First-principles data

LiTaS3 (R3c) | r2SCAN+D3(BJ)-ATM | ΔE_f -1.2 eV atom⁻¹